First-principles data

Formula  Symmetry  Case  Method  ²⁵Mg nuclear quadrupole coupling constant [MHz]  N↑ − N↓ in the atom's Voronoi cell [electrons]
magnesium monoxide  Fm-3m  S incorporated on the O sublattice (S(O)), charge +1, spin 1/2, about D2h symmetry, nucleus: Mg with 6 O at 2.10 to 2.11 Å, 3.63 Å from the atom with the most spin, mean of 4 alike  r2SCAN on HSE06 geometries  -0.36  -0.002